We ran GGA-PBEsol on orthorhombic MgSc2In (Pmmm) and found that its frequency of the lowest Γ-point optical mode (negative values denote imaginary frequencies) is 118.8 cm^-1, its EPC constant λ is 0.260 and its average distance an electron travels between collisions at 300 K is 5.360 nm.
When TiZnIn2 (P4/mmm) (on the lattice of ScZnIn2) is calculated with WC (remark: doubtful: differences from other cells or methods may come from unequal k-meshes, smearings or other settings), the frequency of the lowest Γ-point optical mode (negative values denote imaginary frequencies) is 85.87 cm^-1.
We ran GGA-PBEsol on rhombohedral Ba3As2O8 (R-3m) (lattice fixed to that of Ba3Ta2O8) (remark: without LO-TO splitting) and found that its highest Γ-point phonon frequency is 796 cm^-1.
When rhombohedral BSiSbN4 (R3) (lattice fixed to that of BSiPN4) is calculated with HSE06+BSE, the binding energy E_bind of the lowest momentum-direct exciton is 0.716 eV, the E_opt (first bright exciton) is 4.703 eV and the refractive index at 589 nm including excitonic effects is 1.985.
We ran MS-B86bl on orthorhombic W2TiMoS8 (Pmm2) (remark: doubtful: it includes the strain energy of another functional's geometry) and found that its E_f is -0.77 eV/atom.
When rhombohedral ordered Sn0.25Si0.75 (R-3m) is calculated with GGA-PBEsol (remark: without LO-TO splitting), the highest Γ-point phonon frequency is 475 cm^-1.
When monoclinic NaLiZnPbSe4 (Pc) is calculated with GGA-PBEsol (remark: doubtful), the direction-averaged optical dielectric constant is 7.454 and the directionally averaged long-wavelength refractive index is 2.730.
When rhombohedral KRhSe2 (R-3m) is calculated with HSE06, the cell length a is 3.831 Å, the cell length c is 21.48 Å, the D_calc is 5.475 g cm⁻³, the average nearest-neighbour interatomic distance is 2.700 Å and the average distance between Se and its 3 nearest neighbours is 2.519 Å.